First-principles data

HfO2(-111) (monoclinic, hydroxylated, 2.3 terminal OH nm⁻² + 2.3 bridging OH nm⁻²), surface Hf atom (bonded to 6 O, and to N of the adsorbate; 1.8 Å below the adsorbate-free surface's top heavy atom) beside intact adsorbed 1,2,4-triazole, surface coverage 0.76 nm⁻² / r2SCAN+rVV10 / shortest bond length Hf-O: 2.06 Å / longest bond length Hf-O: 2.23 Å / bond length Hf-N (to the adsorbate): 2.34 Å